When RbZnLuBr6 [P312] is calculated with PBEsol, the bulk modulus B0 is 15 GPa.

We ran HSE06 on BaLuPd2Ga2 [P-3m1] and found that its bulk modulus B0 is 62 GPa.